First-principles data

WC predicts that CoVSi [F-43m, No. 216] has an electron effective mass of 0.34 m_e.